Task: estimate the harmonic transition-state theory on optB88-vdW//rev-vdW-DF2 result for the AlHCl2* → AlCl2* + H* step on a θ-CuAl2(101) slab with mixed Al/Cu termination (remark: the same calculation in rev-vdW-DF2 missed its lab check on barriers).
Answer: log10 kf(200 °C) in s⁻¹ 12.1, log10 kf(300 °C) in s⁻¹ 12.4, log10 kf(400 °C) in s⁻¹ 12.6, log10 of the reverse reaction rate per site in s⁻¹ at unit coverages and 300 °C 10.8 and log10 of the reactive sticking probability at 300 °C 0.0

Task: estimate the harmonic transition-state theory on r²SCAN+rVV10//rev-vdW-DF2 result for the reaction Ru(tmm)(CO)3* → Ru(tmm)(CO)2* + CO* on Al-terminated RuAl(100) precovered with 14.9 Al per nm² (1.61 nm² cell, tmm: trimethylenemethane) (remark: the same calculation in rev-vdW-DF2 missed its lab check on clean surfaces' barriers; the surface itself rearranges; an adsorbed state may be short-lived; the saddle has no imaginary mode on a rigid slab; the layer is metastable; may be too fast, as any rise to the separated fragments isn't counted).
Answer: log10 kf(200 °C) in s⁻¹ 12.1, log10 kf(300 °C) in s⁻¹ 12.2 and log10 kf(400 °C) in s⁻¹ 12.3

Q: What does harmonic transition-state theory on optB88-vdW//rev-vdW-DF2 give for the reaction chd* → cyclo[CH2CHCHCHCHCH]* + H* on Ru(0001) precovered with 2.9 tmm per nm² (1.02 nm² cell, chd: 1,3-cyclohexadiene, tmm: trimethylenemethane) (remark: the same calculation in rev-vdW-DF2 missed its lab check on clean surfaces' barriers; may be too fast, as any rise to the separated fragments isn't counted)?
A: The log10 kf(200 °C) in s⁻¹ is -4.3, the log10 kf(300 °C) in s⁻¹ is -1.9, the log10 kf(400 °C) in s⁻¹ is -0.2 and the base-10 logarithm of the reaction probability per incident gas molecule at 300 °C, if not blocked by the layer is -13.4.

Q: What does harmonic transition-state theory on RPBE//rev-vdW-DF2 give for the dissociation of adsorbed SiHCH3 to adsorbed SiCH3 and H on Sc/Si-terminated ScSi(010) (unit cell with c < a < b)?
A: The log10 kf(200 °C) in s⁻¹ is 7.6, the log10 kf(300 °C) in s⁻¹ is 8.5, the log10 kf(400 °C) in s⁻¹ is 9.2 and the log10 of the reverse reaction rate per site in s⁻¹ at unit coverages and 300 °C is 7.3.

Task: estimate the harmonic transition-state theory on optB88-vdW//rev-vdW-DF2 result for the surface reaction HCOOH(ads) + Br(ads) → HCOO(ads) + HBr(ads) on Mo(111) (remark: the same calculation in rev-vdW-DF2 missed its lab check on barriers; the path's real top is probably higher; only an estimate, as no saddle converged).
Answer: log10 of the forward reaction rate per site in s⁻¹ at unit coverages and 200 °C -1.3, log10 of the forward reaction rate per site in s⁻¹ at unit coverages and 300 °C 1.4, log10 of the forward reaction rate per site in s⁻¹ at unit coverages and 400 °C 3.2 and log10 of the reverse reaction rate per site in s⁻¹ at unit coverages and 300 °C 12.5

Q: What does harmonic transition-state theory on r²SCAN+rVV10//rev-vdW-DF2 give for the reaction SiCl3CH3* → CH3* + SiCl3* on Si-terminated Mo5Si3(110) (remark: the same calculation in rev-vdW-DF2 missed its lab check on barriers; a lower path, on which other bonds change too, may exist; only an estimate, as no saddle converged)?
A: The log10 kf(200 °C) in s⁻¹ is -3.5, the log10 kf(300 °C) in s⁻¹ is -0.8, the log10 kf(400 °C) in s⁻¹ is 1.1, the log10 of the reverse reaction rate per site in s⁻¹ at unit coverages and 300 °C is -5.1 and the log10 of the reactive sticking probability at 300 °C is -13.3.

Task: estimate the harmonic transition-state theory on r²SCAN+rVV10//rev-vdW-DF2 result for the elementary step CH3* → CH2* + H* over Rh(211) in the presence of 7.5 preadsorbed CH3 species per nm² (surface cell area 1.07 nm²) (remark: the same calculation in rev-vdW-DF2 missed its lab check on clean surfaces' barriers; the layer rearranges into a higher form than its reference, and a lower one may exist; the slab's lower magnetic state isn't used).
Answer: log10 kf(200 °C) in s⁻¹ 11.6, log10 kf(300 °C) in s⁻¹ 11.9 and log10 kf(400 °C) in s⁻¹ 12.1

Task: estimate the harmonic transition-state theory on RPBE//rev-vdW-DF2 result for SiHCH3(ads) → SiCH3(ads) + H(ads) on HfSi(210) (Si termination, b < c < a setting).
Answer: log10 kf(200 °C) in s⁻¹ 7.3, log10 kf(300 °C) in s⁻¹ 8.5, log10 kf(400 °C) in s⁻¹ 9.4 and log10 of the reverse reaction rate per site in s⁻¹ at unit coverages and 300 °C 13.1